Computed values

compound  symmetry  case  functional  strain energy per atom [meV per atom]  tangential stress [GPa]
SrBa₃C₈  C2, #5  +3.6% [100]/[010] shear strain  PET-OMAD-S+D3(BJ) (machine-learned potential)  2.819  1.155